Calculated properties

Q: What does RPBE-D3//r2SCAN+rVV10 give for H2O adsorbed on the clean α-MoO3(010) surface (undissociated, 0.77 molecules/nm²)?
A: The adsorption energy E_ads (negative = exothermic) is -0.21 eV.

Task: estimate the RPBE result for HCl on a (2×2)-O overlayer at fcc hollows on Ir(111), θ_O = 1/4 ML (undissociated, 0.98 molecules/nm²) (remark: not checked against measurements; at best metastable, as a reacted form is lower in r2SCAN+rVV10).
Answer: adsorption energy E_ads (negative = exothermic) -0.06 eV

Q: What does r2SCAN+rVV10 give for Si2H6/freestanding 1L-MoS2 with V_S in the top S plane at a concentration of 1 per 16 sites of that plane (undissociated, 0.72 molecules/nm²) (remark: not checked against measurements; at best metastable, as a reacted form is lower in r2SCAN+rVV10)?
A: The adsorption energy E_ads (negative = exothermic) is -0.34 eV.

Task: estimate the RPBE-D3//r2SCAN+rVV10 result for Si2H6 adsorbed on the fluorinated α-Al2O3(0001) surface with a bridging F density of 15.3 nm⁻² (undissociated, 0.73 molecules/nm²) (remark: not checked against measurements).
Answer: adsorption energy E_ads (negative = exothermic) -0.25 eV